Computed values

ordered Cd₀.₂₅Zn₀.₇₅Te (P-4m2), (001)-plane biaxial strain: +0.8% / SevenNet-0 (machine-learned potential) / V/N 31.3 Å³ per atom
SrCa2PbTe4 (P2/m) / r2SCAN meta-GGA / mean clamped-ion dielectric constant 7.289 / directionally averaged long-wavelength refractive index 2.700
AlGeO₃ (P-31m), at 5 GPa / r2SCAN meta-GGA (remark: without LO-TO splitting) / top zone-centre optical mode 846 cm^-1
SrMg₂InZn intermetallic (I4mm) / PET-OMAD-S (machine-learned potential) / compression modulus 37 GPa